RPBE predicts that regular aluminum-oxygen bond near the interface of amorphous Al₂O₃ on amorphous InGaZnO₄ (0.1 Å into the amorphous InGaZnO4 from interface 1, total charge 0, reaction: Al-O + H2 → Al-H + H-O) (remark: one path at one site in one model; the bonds that change differ from those named; a doubtful saddle; no saddle lies above both ends; not checked against measurements) has an energy of the transition state relative to the neutral site alone and H2 in the gas of 2.45 eV.